Calculated properties

Compound & Theory & Remark & Result \\
\hline
SiBrI$_2$* → SiI$_2$* + Br* on the Si-terminated Mo$_3$Si(110) surface & rev-vdW-DF2 & - & Br-Si distance in the transition state (breaking bond) 3.21 Å; magnitude of the transition state's imaginary frequency (rigid slab) 82 cm-1; net Bader charge on the adsorbate in the transition state -0.53 e; zero-point correction to the forward barrier -0.01 eV \\
the reaction SiBrI2* → SiI2* + Br* on Si-terminated tetragonal WSi2(112) & rev-vdW-DF2 & the saddle has no imaginary mode on a rigid slab & Br-Si distance in the transition state (breaking bond) 2.69 Å; net Bader charge on the adsorbate in the transition state -0.53 e; zero-point correction to the forward barrier -0.01 eV \\
dissociation of SiBr$_4$* into SiBr$_3$* and Br* on Si-terminated hexagonal MoSi$_2$(10$\bar{1}$1) & rev-vdW-DF2 & the surface itself rearranges & Br-Si distance in the transition state (breaking bond) 2.58 Å; magnitude of the transition state's imaginary frequency (rigid slab) 39 cm-1; net Bader charge on the adsorbate in the transition state -0.40 e; zero-point correction to the forward barrier -0.03 eV \\